Computed values

H-terminated Si(110) (except at the reaction site), reaction Si2H5* + H* → SiH2* + SiH4(g) (elimination from an adsorbed fragment; the group's SiH3 leaves with the other site's H, and its Si atom bonds to that site) at two bonded surface atoms (Si-Si2H5 and Si-H), simulation box cross-sectional area: 1.25 nm2
functional: HSE06-D3(BJ)//r2SCAN+rVV10
remark: its k-points omit Γ, so the gap may be too wide
theoretical band gap of the thin slab before the reaction step (surface states included): 2.49 eV
slab HOMO energy vs. vacuum before reaction: -5.55 eV
slab LUMO energy relative to vacuum before the reaction step: -3.06 eV
theoretical transition-state bandgap of the thin slab with surface states included: 1.73 eV
theoretical electronic gap of the thin slab model with its surface states following the reaction and release of any volatile product: 2.34 eV
position of the slab's highest filled level on the vacuum scale following the reaction and release of any volatile product: -5.32 eV

NH₂/NH-terminated β-Si₃N₄(0001) (6.0 NH₂/nm², 6.0 NH/nm²), etch step (*N)2(*NH)Si(CF3) + HCl(g) → (*N)2(*NH)SiCl + CHF3(g) (HCl replacing CF3), simulation box with 1.50 nm² in-plane area
functional: HSE06-D3(BJ)//r2SCAN+rVV10
theoretical initial thin-slab band gap including surface states: 4.50 eV
slab HOMO energy vs. vacuum before the reaction step: -5.23 eV
lowest unoccupied level of the slab relative to the vacuum level before reaction: -0.74 eV
theoretical transition-state bandgap of the thin slab with surface states: 3.79 eV
theoretical E_LUMO − E_HOMO of the reacted thin slab (surface states counted, any gas product removed): 4.36 eV
highest occupied orbital energy ε_HOMO of the slab relative to E_vac (post-step, any volatile product removed): -5.13 eV

α-cristobalite SiO2(101) with 4.9 Si-H per nm², etch step (*O)3SiH + HF(g) + NH3(g) → (*O)3SiF + H2(g) + NH3(g) (HF replacing H, with NH3 as the proton's relay), simulation box with 1.63 nm² in-plane area
functional: HSE06-D3(BJ)//r2SCAN+rVV10
theoretical initial thin-slab band gap including surface states: 8.44 eV
slab HOMO energy vs. vacuum before the reaction step: -8.95 eV
lowest unoccupied level of the slab relative to the vacuum level before reaction: -0.51 eV
theoretical E_LUMO − E_HOMO of the reacted thin slab (surface states counted, any gas product removed): 8.49 eV
highest occupied orbital energy ε_HOMO of the slab relative to E_vac (post-step, any volatile product removed): -9.13 eV
lowest unoccupied energy level of the slab relative to vacuum after the reaction step and removal of any gaseous product: -0.63 eV

bare Si0.5Ge0.5(100), with buckled dimers (p(2×2)), etch step Br2(g) → Br (on 1 Ge) + Br (on 1 Si) (Br2 breaking its Br-Br bond), simulation box with 1.22 nm² in-plane area
functional: HSE06-D3(BJ)//r2SCAN+rVV10
remark: its k-points omit Γ, so the gap may be too wide; one random arrangement of the alloy
theoretical initial thin-slab band gap including surface states: 0.92 eV
slab HOMO energy vs. vacuum before the reaction step: -5.43 eV
lowest unoccupied level of the slab relative to the vacuum level before reaction: -4.51 eV
theoretical E_g of the thin slab with adsorbed products, surface states included: 1.06 eV

Ge(100)-(2×1), with one H on each dimer atom, etch step (*Ge)2(*GeH)GeH + MeOH(g) → (*Ge)2(*GeH)Ge(OCH3) + H2(g) (MeOH replacing H), 1.28 nm² cell
functional: HSE06-D3(BJ)//r2SCAN+rVV10
remark: its k-points omit Γ, so the gap may be too wide
theoretical initial thin-slab band gap including surface states: 1.74 eV
slab HOMO energy vs. vacuum before the reaction step: -5.11 eV
lowest unoccupied level of the slab relative to the vacuum level before reaction: -3.36 eV
theoretical transition-state bandgap of the thin slab with surface states: 1.73 eV
theoretical E_LUMO − E_HOMO of the reacted thin slab (surface states counted, any gas product removed): 1.74 eV
highest occupied orbital energy ε_HOMO of the slab relative to E_vac (post-step, any volatile product removed): -5.20 eV